At the r²SCAN level, Mn at the Σ9 (114)[11̄0] symmetric tilt grain boundary in bcc Mo (solute in place of Mo, solute density per area 2.37 nm⁻²) (remark: the functionals differ on the solute's moment) shows a magnetic moment of the Mn impurity of 2.38 Bohr magnetons.

According to LDA, Mn_Al at the Σ5(310)[001] STGB in NiAl (CsCl structure) (solute coverage 1.29 atoms/nm²) has a magnetic moment of the Mn impurity of 3.46 Bohr magnetons.